Computed values

| Crystal | Space group | System | Theory | Remark | Result |
|---|---|---|---|---|---|
| trigonal calcium zinc antimonide (CaZn2Sb2) | P-3m1 | oxygen at the antimony position, defect formation energy minimized over growth conditions | r²SCAN+rVV10 with HSE06 band edges | further charges may be stable | ΔEf(q = +1) with the Fermi energy at the VBM 2.49 eV; ΔEf(q = 0) with the Fermi energy at the VBM 1.95 eV; ΔEf(q = -1) with the Fermi energy at the VBM 1.96 eV |
| trirutile-type F6GeLi2 | - | missing fluorine atom, 4f site at (0.28, 0.28, 0) | r²SCAN with HSE06 band edges | - | emission linewidth at 300 K for hole capture by the 0 charge state 1.00 eV |
| tetragonal intermetallic La2HfIn9 | P4/mmm | Hf_La–La_Hf double antisite, charge: 0 | r2SCAN | - | defect formation energy E_form of a closely spaced antisite pair 0.41 eV |
| orthorhombic cadmium zinc selenide (CdZn3Se4) | Amm2 | indium at the cadmium position, defect formation energy minimized over growth conditions | r²SCAN+rVV10 with HSE06 band edges | - | ΔEf(q = +1) with the Fermi energy at the VBM -1.23 eV; ΔEf(q = 0) with the Fermi energy at the VBM 0.78 eV; ΔEf(q = -1) with the Fermi energy at the VBM 3.56 eV |
| monoclinic CFN2Y | P21/m | sulfur at the nitrogen position, 2e site (0.56, 0.25, 0.78) | r²SCAN with HSE06 band edges | - | emission linewidth at 300 K for hole capture by the 0 charge state 0.85 eV |
| tetragonal intermetallic SrIn4 | I4/mmm | dilute Si dopant | r2SCAN | it replaces In; with a chemical potential of -0.09 eV for the replaced atom | enthalpy of solution from the pure element 0.76 eV |
| double perovskite IrLa2NaO6 (010) surface | - | terminated by O over O and La | r2SCAN | - | local magnetic moment of the topmost Ir atoms 0.75 μ_B |
| orthorhombic intermetallic YMg2Pt (001) surface | Cmcm | terminated by Mg over YPt | r2SCAN | - | surface energy σ 0.99 J/m² |
| triclinic yttrium magnesium vanadium oxide (Y4MgV3O12) | P-1 | (001) surface, terminated by 1.5 O (out of 2 O) over MgV, from the bulk band edges | r²SCAN+U | - | electron affinity 3.51 eV |
| hexagonal tungsten molybdenum sulfide (WMoS4) | P-6m2 | self-trapped hole (STH) | r²SCAN+rVV10 | no self-trapped carrier was found | polaron stabilization energy 0.00 eV |
| rutile SnO2 | P42/mnm | vacancy of O next to a vacancy of O | PBE0 | v_O–v_O(+4) may not be converged | binding energy Eb (energy released on pairing) for v_{O}^{2+} + v_{O}^{2+} → (v_{O}–v_{O})^{4+} -0.91 eV |
| alpha-quartz SiO2 | P3221 | Zr on Si's site next to a vacancy of Si | HSE06 | a lower state of Zr_Si–v_Si(+1) may be missing; Zr_Si–v_Si can rearrange into a lower defect | binding energy Eb (energy released on pairing) for Zr_{Si}^{0} + v_{Si}^{0} + h⁺ → (Zr_{Si}–v_{Si})^{+} 3.56 eV |